BaTe4O9 (C2/c, #15), vanadium at the Te position, Wyckoff site 8f, x = 0.11, y = 0.17, z = 0.28 / r²SCAN with HSE06 band edges (remark: further charges may be stable) / no. of unpaired e⁻ (charge +1): 0.00 / no. of unpaired e⁻ (charge 0): 1 / no. of unpaired e⁻ (charge -2): 1 / no. of unpaired e⁻ (charge -3): 0.00
AlIrO4 (Cmmm, #65), (010) surface, O-terminated, with AlIrO2 beneath / r2SCAN / work function: 6.56 eV